First-principles data

Crystal  Symmetry  System  Functional  Remark  Result
Ni₂La₂GeAs  Amm2  -  PBEsol+DMFT  -  largest long-lived d-shell local moment in the paramagnetic state 0.093 Bohr magnetons; largest instantaneous d-electron local moment 1.018 Bohr magnetons; mass enhancement m*/m 1.246
Ir₂TaYSb₂  Pmn2₁  -  HSE  -  electron band mass 0.72 mₑ
GaAuZr₄(101) slab  P4/mcc  8.4 Å slab  HSE  -  calculated Eg 0.00 eV
Ba3Au8Sn3  C2/m  -  PET-OMat-S (machine-learned potential)  -  bulk elastic modulus 52 GPa
gamma-copper molybdate  -  -  HSE  -  calculated largest spacing between adjacent energy levels near the Fermi level 3.144 eV; calculated HOMO-LUMO energy gap ΔEHL 3.144 eV; maximum site-projected spin moment 0.774 Bohr magnetons
Sn₄Au₃(100) slab  C2/m  11.3 Å slab  SevenNet-l3i5 (machine-learned potential)  -  specific surface energy 0.46 J m⁻²
Ir₃Ta₂Mg₂  R3̄m  neutral Ir vacancy defect (11-fold site), supercell size: 28 atoms, reference: pure elements  DFT-LDA  doubtful: it includes the strain energy of another functional's geometry  E_form 3.42 eV
rock salt indium phosphide  Fm3̄m  Ge at the P position, on 1 of 16 sublattice sites  HSE  -  substitution energy E_sub 0.82 eV